Simulation summary

Compound  Space group  System  Method  Volume per atom [A^3/atom]
Ir5Ni3  I-4m2  -2.4% biaxial strain in the (001) plane  PBEsol  12.5